orthorhombic ZrSi2 (#63), H interstitial, ground-state configuration, H adjacent to 2 Si and 2 Zr | r2SCAN | shortest H-Si distance 1.65 Å | shortest H-Zr distance 2.01 Å | distance of H from the nearest ideal Si site 1.52 Å